Calculated properties

With r²SCAN, we obtain for Ga2HfO5 (gallium hafnium oxide) (C2/c, monoclinic) an E_f of -2.65 eV per atom. With HSE06, we obtain for Rh3V2O10 (P42/mnm) a computed band gap of 0.00 eV. Calculations on FeVO4 (iron vanadium oxide) (Cc, monoclinic) with HSE06 yield an average altermagnetic spin splitting (HSE06) of 0.101 eV. With r²SCAN, we obtain for TiNb3N4 (Pm-3m) a compression modulus of 319 GPa. With r²SCAN, we obtain for intermetallic BaMnPd6 (Fm-3m, cubic) a mean atomic volume of 17.3 Å3/atom. With r2SCAN+U, we obtain for Cu5Cr2TiO8 (C2/m) a rigidity modulus of 43 GPa and a Young's modulus of elasticity of 118 GPa. Calculations on CuFeIn2O5 (copper iron indium oxide) (P-6m2, hexagonal) with r2SCAN+U yield a maximum magnetic moment on an individual atom of 3.83 Bohr magnetons, a magnetic polarization J of 0.00 T and a FM stabilisation energy against the most favourable competing order of -194.2 meV per magnetic atom. Calculations on Li3In2Se4F (R-3m) with r²SCAN yield a magnetic moment of 0.00 μB/atom.